Pd grain boundary diffusion along the Σ9 (221)[1-10] symmetric tilt boundary in fcc Au by GGA-PBEsol (remark: the same calculation in r2SCAN missed its lab check) -> energy of the segregated solute minus that at its most stable site in bulk Au 0.03 eV